First-principles data

r²SCAN gives a (110)-oriented surface of monoclinic AgZrO(AsO4) in C2/c, monoclinic (outermost layer Ag (out of AgAs), subsurface O, As (out of AgAs) and O) an Ag surface-atom displacement along the outward normal, referenced to the slab center of -0.43 Å.
r²SCAN gives a substitutionally disordered alloy of Cu2ZnSiSe3S in Pmn21, orthorhombic a mean nearest-neighbour Cu–Se distance of 2.41 Å, a mean nearest-neighbour Cu–S distance of 2.29 Å, a mean nearest-neighbour Zn–Se distance of 2.47 Å, a mean nearest-neighbour Zn–S distance of 2.38 Å, a mean nearest-neighbour Si–Se distance of 2.30 Å and a mean nearest-neighbour Si–S distance of 2.17 Å.